Relaxed structures from a DFT study of the reaction Ni(Me-amd)2* → Ni(CH3NC(CH3)NCH2)(Me-amd)* + H* on Ni/Si-terminated NiSi(111) precovered with 5.2 Cl per nm²

They can include metastable forms and reference structures, such as a clean host or a free molecule. Learned potentials proposed many of the starting structures, and made any amorphous part.

A slab (Cl8Ni56Si64), relaxed in rev-vdW-DF2 with the first 68 atoms held:
128
Lattice="12.7812 0 0 -2.3901 12.0786 0 0 0 25" pbc="T T F"
Si 12.391 1.375 6
Si 5.402 4.395 6
Si 11.195 7.415 6
Si 4.207 10.434 6
Ni 7.761 0.351 6.214
Ni 0.773 3.371 6.214
Ni 6.566 6.391 6.214
Ni -0.422 9.41 6.214
Si 2.795 2.331 6.349
Si 8.588 5.351 6.349
Si 1.6 8.37 6.349
Si 7.393 11.39 6.349
Si 8.068 2.721 6.425
Si 1.08 5.741 6.425
Si 6.873 8.76 6.425
Si -0.115 11.78 6.425
Ni 10.09 1.681 6.56
Ni 3.102 4.701 6.56
Ni 8.895 7.721 6.56
Ni 1.907 10.74 6.56
Si 5.46 0.657 6.774
Si 11.253 3.677 6.774
Si 4.265 6.697 6.774
Si 10.058 9.716 6.774
Ni 4.741 2.824 7.511
Ni 10.534 5.844 7.511
Ni 3.546 8.863 7.511
Ni 9.339 11.883 7.511
Ni 1.213 1.257 7.78
Ni 7.007 4.277 7.78
Ni 0.018 7.296 7.78
Ni 5.811 10.316 7.78
Si 7.483 0.404 8.517
Si 0.494 3.424 8.517
Si 6.288 6.443 8.517
Si -0.701 9.463 8.517
Ni 8.646 2.4 8.731
Ni 1.658 5.42 8.731
Ni 7.451 8.439 8.731
Ni 0.463 11.459 8.731
Si 10.668 1.36 8.866
Si 3.16 1.75 8.942
Si 3.68 4.379 8.866
Si 8.953 4.77 8.942
Si 9.473 7.399 8.866
Si 1.965 7.789 8.942
Si 2.485 10.419 8.866
Si 7.758 10.809 8.942
Ni 5.182 0.71 9.077
Ni 10.975 3.73 9.077
Ni 3.987 6.749 9.077
Ni 9.78 9.769 9.077
Si 6.345 2.706 9.291
Si -0.643 5.725 9.291
Si 5.15 8.745 9.291
Si -1.838 11.765 9.291
Ni -0.167 1.853 10.028
Ni 5.627 4.873 10.028
Ni -1.362 7.892 10.028
Ni 4.432 10.912 10.028
Ni 9.087 0.286 10.296
Ni 2.099 3.305 10.296
Ni 7.892 6.325 10.296
Ni 0.903 9.345 10.296
Si 8.368 2.453 11.033
Si 1.38 5.472 11.033
Si 7.173 8.492 11.033
Si 0.185 11.512 11.033
Ni 3.727 1.454 11.249
Ni 2.571 7.466 11.184
Ni 8.34 10.5 11.208
Ni 9.536 4.481 11.269
Si 5.764 0.387 11.403
Si 11.022 0.805 11.448
Si 11.565 3.418 11.417
Si 4.038 3.827 11.431
Si 4.586 6.429 11.419
Si 9.833 6.845 11.405
Si 10.343 9.433 11.417
Si 2.844 9.835 11.45
Ni -2.151 11.786 11.53
Ni 6.065 2.739 11.563
Ni -0.897 5.785 11.576
Ni 4.88 8.792 11.57
Si 1.422 1.72 11.767
Si 7.227 4.75 11.764
Si 0.282 7.774 11.791
Si 6.057 10.78 11.779
Ni 7.707 0.906 12.597
Ni -0.561 9.959 12.691
Ni 9.975 2.349 12.848
Ni 0.631 3.967 12.758
Ni 2.97 5.379 12.847
Ni 6.417 6.952 12.788
Ni 1.753 11.401 12.828
Ni 8.742 8.385 12.858
Si 2.343 7.468 13.531
Si 3.378 1.377 13.617
Ni 4.539 3.432 13.605
Si 9.198 4.366 13.64
Ni 10.291 6.464 13.573
Si 8.079 10.485 13.557
Ni 11.554 0.451 13.652
Ni 3.353 9.565 13.678
Si -1.573 11.61 13.832
Ni 1.062 1.723 13.941
Ni 6.861 4.59 13.932
Si 6.46 2.344 13.957
Si -0.619 5.392 13.985
Ni -0.085 7.716 13.98
Si 5.274 8.477 13.996
Ni 5.678 10.769 13.956
Si 3.687 11.932 13.974
Si 4.841 5.708 14.141
Si 10.634 8.749 14.111
Si 11.795 2.744 14.203
Si 1.167 9.618 14.224
Si 9.342 0.636 14.268
Si 2.379 3.63 14.263
Si 8.14 6.579 14.275
Cl 0.126 6.337 15.857
Cl 5.989 9.38 15.895
Cl 10.419 9.331 16.134
Cl 4.561 6.16 16.184
Cl 8.92 0.967 16.286
Cl 11.514 3.137 16.261
Cl 2.221 3.663 16.336
Cl 8.05 6.683 16.346
